DFT results

We ran HSE06 on an arsenic dangling bond with two Ga neighbours and one Al neighbour plus an added Cl atom, near an Al2O3/GaAs(001) (As-terminated) interface (GaAs side of interface 2 with Al2O3 (lower GaAs(001) face, As-terminated), distance 1.0 Å) (remark: one site in one model; shallow levels aren't counted; a lower structure may be missing; the passivant also bonds to other atoms) and found that its stable charge state q for EF anywhere in the GaAs band gap is 0.00 e.